First-principles data

The initial uptake of Si2Cl6 with no inhibitor on Si(100)-(2×1), with one H on each dimer atom versus amorphous Si3N4 with 4.3 NH2 and 4.3 NH per nm² (P_prec = 10 Pa) was studied in transition-state theory on HSE06-D3(BJ)//r2SCAN+rVV10 (no better than guessing on published processes) (remark: r2SCAN+rVV10 missed its lab check on sticking probabilities; first steps on ideal surfaces, not a film's selectivity; one patch of a glass that a learned potential made; the limits are for a further step that takes 1 s or no time; the slab has a lower form; this approach missed its lab check on selectivity), where its lower limit of the log10 uptake rate ratio (H-terminated Si/Si3N4) at 250 °C equals -16.3, its lower limit of the log10 uptake rate ratio (H-terminated Si/Si3N4) at 400 °C equals -12.8, its lower limit of the log10 uptake rate ratio (H-terminated Si/Si3N4) at 550 °C equals -10.1, its high end of the range of log10(rate of uptake on Si with H termination / rate on Si3N4) at 250 °C equals -13.2, its high end of the range of log10(rate of uptake on Si with H termination / rate on Si3N4) at 400 °C equals -10.4 and its high end of the range of log10(rate of uptake on Si with H termination / rate on Si3N4) at 550 °C equals -8.1.